Computed values

ordered CuTe0.5Se1.5 (010) (Cc), 11.4-Å-thick slab / HSE06 / electron affinity 3.99 eV
Ni3Pt2 (101) (I4/mmm), 10.6-Å-thick slab / PBEsol / work function Φ 4.93 eV
Ag5STe2 (C2/c) / PET-OMAD-S (machine-learned potential) / ΔHf 0.04 eV atom⁻¹
BaBiCaCuO5 (P4mm), neutral Ca-on-Ba antisite, 36-atom supercell / PBEsol / density of states N(E) averaged over approximately EF ± 0.4 eV 0.248 states/eV per atom / total magnetization of the cell 0.000 μB / maximum local spin moment 0.000 μB
Ir2Mg3RhSn3 (P-62m), neutral Mg-on-Sn antisite, 27-atom supercell / PBEsol / density of states N(E) averaged over approximately EF ± 0.4 eV 0.442 states/eV per atom
As2CaTa (R-3m) / r2SCAN+D3(BJ)-ATM+SOC / density of states N(E) averaged over approximately EF ± 0.4 eV 0.437 states/eV per atom
Co2GeMn (Fm-3m), substitutional Y impurity at the Mn site, 1 in every 8 substituted / r2SCAN / density of states N(E) averaged over approximately EF ± 0.4 eV 0.393 states/eV per atom / spin polarisation in the vicinity of the Fermi level 50.23 % / total magnetization of the cell 36.21 μB / maximum local spin moment 3.376 μB
Ga2SSeTe (Cc) / r2SCAN / volume 27.5 A^3/atom